We ran r2SCAN+rVV10 on the reaction C3H9OSi* + H2 → C3H10OSi + H* at a full inhibitor layer of (dimethylamino)trimethylsilane (bound by SiMe3(NMe2) + H* → SiC3H9* + C2H7N; 2.7 per nm²) on OH-terminated a-MoO₃ (4.1 OH/nm²) as a model for molybdenum native oxide (simulation cell cross-section 1.46 nm²) (remark: one patch of a glass that a learned potential made) and found that its zero-point correction to the TS energy referenced to the separated reactants is 0.12 eV.

When bilayer 3R-WS₂ with stacking sequence AbA-BcB from bottom to top (stacking written from the bottom layer up, anion sites capitalized) is calculated with optB86b-vdW (remark: not checked against measurements; sensitive to the choice of valence shells), the interlayer distance between facing atomic planes is 3.069 Å.

When the gas-phase dissociative ionization e⁻ + CH3CF=CH2 → CH2=CF⁺ + CH3 + 2 e⁻ (parent molecule: 2-fluoropropene) is calculated with PBE0-D3(BJ)//ωB97X-D3(BJ), the thermochemical threshold at 0 K is 13.27 eV.

We ran binary-encounter-Bethe (BEB) theory on Hartree-Fock orbitals with an ωB97M-V threshold on gaseous GaMe2(SiCl3) (name: dimethyl(trichlorosilyl)gallium) (remark: not checked against measurements) and found that its total EI cross section (70 eV) is 20.4 Å², its total EI cross section (100 eV) is 19.7 Å², its total EI cross section (200 eV) is 15.5 Å², its total EI cross section (500 eV) is 9.08 Å² and its total EI cross section (1000 eV) is 5.55 Å².

When the gas-phase electron-impact dissociative ionization e + SiClI → SiI⁺ + Cl + 2e is calculated with CCSD(T)//ωB97X-D3(BJ) (remark: not checked against measurements), the thermochemical threshold at 0 K is 11.42 eV.

We ran binary-encounter-Bethe (BEB) theory on Hartree-Fock orbitals with an ωB97M-V threshold on gaseous PMe2(SMe) (name: (methanethiolato)dimethylphosphine) (remark: not checked against measurements) and found that its electron-impact ionisation rate coefficient for Maxwellian electrons at kT = 2 eV is 7e-16 m³/s, its electron-impact ionisation rate coefficient for Maxwellian electrons at kT = 3 eV is 4.6e-15 m³/s, its electron-impact ionisation rate coefficient for Maxwellian electrons at kT = 5 eV is 2.6e-14 m³/s and its electron-impact ionisation rate coefficient for Maxwellian electrons at kT = 10 eV is 1.2e-13 m³/s.

When polar orthorhombic ZrO₂ (space group 29) with a cation-site Ce fraction of 6.25% ((001) film, equibiaxial strain +1%, one SQS realization, cell contents Zr₃₀Ce₂O₆₄) is calculated with r2SCAN+rVV10 (remark: not checked against measurements), the mean static relative permittivity at constant strain is 27.5, the static relative permittivity εr along the film normal at constant strain is 29.6, the ⟨ε∞⟩ is 5.19, the static dielectric constant along the long a axis at fixed strain is 23.0, the ε22^S (static) is 29.9 and the static dielectric tensor component ε33 at fixed strain, with 3 along the polar axis c is 29.6.

When the gas-phase reaction Zn(OMe)2 → ZnH(OMe) + HCHO is calculated with transition-state theory on ωB97M-V//PBE0-D3(BJ) (remark: not checked against measurements), the log10 of the high-pressure-limit unimolecular rate constant k∞ in s⁻¹ at 200 °C is -4.6, the log10 of the high-pressure-limit unimolecular rate constant k∞ in s⁻¹ at 300 °C is -1.5 and the log10 of the high-pressure-limit unimolecular rate constant k∞ in s⁻¹ at 400 °C is 0.7.

When cleavage through a sheet of Rh on Al sites in the (111) plane of Al [Fm-3m] (3.63 Rh per nm² or 1 per 4 primitive cells of the plane, neutral cell, cut between atomic planes 2.30 Å apart, with Rh on the relaxed surface after cleaving) is calculated with r2SCAN, the work function φ (of the face with Rh) is 4.2 eV.

We ran ωB97X-D3(BJ) on gaseous WO2(OH)2⁻ (doublet, anion of: dihydroxodioxotungsten) and found that its zero-point energy EZP is 0.895 eV, its lowest normal-mode frequency (harmonic) is 159 cm^-1 and its largest harmonic wavenumber is 3916 cm^-1.

When HF-mediated Si–O bond cleavage of SiH₃-OH in water (associative attack at 1 molar etchant, with 3 more water molecules included explicitly) is calculated with ωB97M-V/C-PCM//B3LYP-D4 (remark: this method missed its lab check), the relative Gibbs energy of the pre-reactive complex (25 °C, separated reactants as zero) is 14.5 kJ mol⁻¹, the Gibbs free energy at 25 °C of adduct intermediate Int1 referenced to the infinitely separated reactants is 60.6 kJ mol⁻¹, the second-intermediate free energy referenced to the free reactants (adduct, 25 °C) is 6.1 kJ mol⁻¹ and the Gibbs free energy of the product complex relative to the separated reactants at 25 °C is 5.0 kJ mol⁻¹.

We ran r2SCAN+rVV10 on rev-vdW-DF2 geometries on an ordered monolayer of the thiol C12H26S (R-SH → RS* + ½ H2, R = dodecyl) on clean silver (111) surface (packing density 4.63 molecules/nm², 1 per supercell) (remark: this kind of calculation missed its lab check; without the metal adatoms that real thiolates bind; such changes were mostly too negative) and found that its work function shift ΔΦ on coating is -0.47 eV.